rutile SnO2 (P42/mnm, no. 136), Pt atom occupying a Sn lattice site, charge 0, atom: Sn with 6 O at 2.05 to 2.07 Å, 3.2 Å from the defect / HSE06 ΔSCF on r2SCAN geometries (remark: such values missed their lab check, which had only other elements) / Sn 3d binding energy shift with respect to the pristine bulk: -0.08 eV
baddeleyite-type HfO2, complex formed by a Sn atom occupying a Hf lattice site and N in an interstitial position, charge -3, on the O site with 3 Hf at 2.04 to 2.14 Å, atom: Sn with 6 O at 2.04 to 2.32 Å and 1 N at 2.14 Å, part of the defect / HSE06 ΔSCF on r2SCAN geometries (remark: such values missed their lab check, which had only other elements) / Sn 3d binding energy minus that of tin substituting for hafnium in charge state 0: -0.89 eV
diamond cubic Si (Fd-3m), Sb on Si's site next to Sn on Si's site, charge +1, atom: Sn with 3 Si at 2.52 Å and 1 Sb at 2.74 Å, part of the defect / HSE06 ΔSCF on r2SCAN geometries (remark: such values missed their lab check, which had only other elements; one k-point can split like atoms by about 0.3 eV) / Sn 3d binding energy minus that of tin substituting for silicon in charge state 0: 0.58 eV
InGaZnO4 (P2/m, no. 10), complex formed by an Al atom occupying a Ga lattice site and a Sn atom occupying a Ga lattice site, Ga and Zn ordered in rows, charge +1, atom: Sn with 5 O at 1.98 to 2.12 Å, part of the defect / HSE06 ΔSCF on r2SCAN geometries (remark: such values missed their lab check, which had only other elements) / Sn 3d binding energy minus that of tin substituting for gallium in charge state +1: 0.02 eV
wurtzite AlN (P63mc, no. 186), Sn atom occupying an Al lattice site, charge -1, atom: Sn with 4 N at 2.16 to 2.68 Å, part of the defect / HSE06 ΔSCF on r2SCAN geometries (remark: such values missed their lab check, which had only other elements) / Sn 3d binding energy minus that of tin substituting for aluminum in charge state +1: -2.39 eV
B4 ZnO, complex formed by a Cu atom occupying a Zn lattice site and a Sn atom occupying a Zn lattice site, charge +1, atom: Sn with 4 O at 1.95 to 2.04 Å, part of the defect / r2SCAN ΔSCF (remark: such values missed their lab check, which had only other elements; less sure, as charge may have moved towards the hole) / Sn 3d binding energy minus that of tin substituting for zinc in charge state +2: -0.77 eV / final-state screening term in ΔEB(Sn 3d) relative to Sn_Zn(q = +2): -0.17 eV
alpha-quartz SiO2 (P3221, no. 154), complex formed by a Sn atom occupying a Si lattice site and Li in an interstitial position, charge +1, atom: Sn with 4 O at 1.89 to 1.96 Å, part of the defect / HSE06 ΔSCF on r2SCAN geometries (remark: such values missed their lab check, which had only other elements) / Sn 3d binding energy minus that of tin substituting for silicon in charge state 0: 1.25 eV
C (Fd-3m, no. 227), complex formed by a Sn substitutional and H in an interstitial position, charge +1, atom: Sn with 7 C at 1.88 to 2.57 Å, part of the defect / r2SCAN ΔSCF (remark: such values missed their lab check, which had only other elements) / Sn 3d binding energy minus that of tin substituting for carbon in charge state 0: 1.81 eV / initial-state component of the Sn 3d XPS chemical shift, referenced to tin substituting for carbon in the 0 charge state: 1.78 eV / final-state screening term in ΔEB(Sn 3d) relative to Sn_C(q = 0): 0.03 eV
wurtzite GaN, complex formed by a Sn atom occupying a Ga lattice site and H in an interstitial position, charge 0, atom: Sn with 1 H at 1.82 Å and 4 N at 2.08 to 2.11 Å, part of the defect / r2SCAN ΔSCF (remark: such values missed their lab check, which had only other elements) / Sn 3d binding energy minus that of tin substituting for gallium in charge state +1: -0.96 eV / initial-state component of the Sn 3d XPS chemical shift, referenced to tin substituting for gallium in the +1 charge state: -0.91 eV / final-state screening term in ΔEB(Sn 3d) relative to Sn_Ga(q = +1): -0.05 eV